First-principles data

According to DFT (PBEsol), neutral Sn_Br (next to 2 Sn) in potassium tin tribromide (KSnBr3) [#63] (30-atom host supercell) has a calculated largest eigenvalue gap in the neighborhood of the Fermi level of 0.540 eV and a calculated occupied-unoccupied gap of 0.000 eV.
According to rev-vdW-DF2, the (10-10) surface of Mg3IrCu2 [#164] (t_film = 7.6 Å) has a work function Φ of 3.56 eV.
According to DFT (r2SCAN), Ni_Al in ZrPt3Al2 [#194] (sublattice concentration 1/12) has an electronic DOS in a window of about ±0.4 eV centered on the Fermi energy of 0.378 states/eV per atom.
At the hybrid DFT (HSE06) level, the (10-11) surface of AuCu2Sn4 [#166] (t_film = 11.2 Å) shows an electronic DOS in a window of about ±0.2 eV centered on the Fermi energy of 0.343 states/eV per atom.
According to hybrid DFT (HSE06), the (11-20) surface of PtPd5 [P-6m2] (5.4 Å film) has a calculated Eg of 0.00 eV.
At the DFT (PBEsol) level, neutral Vac_Rb (next to 4 Au and 2 I) in Rb3AuI2 [#139] (30-atom host supercell) shows a net spin magnetisation per cell of 1 Bohr magnetons and a largest local magnetic moment (spin contribution) of 0.096 Bohr magnetons.
At the MACE-MPA-0 (machine-learned potential) level, the (110) surface of Nb5Mo4Al [P4/mmm] (9.1 Å film) shows a surface formation energy of 2.26 J/m^2.
At the DFT (PBEsol) level, the (100) surface of YCoSi [#129] (t_film = 5.9 Å) shows an electronic DOS in a window of about ±0.2 eV centered on the Fermi energy of 0.892 states/eV per atom.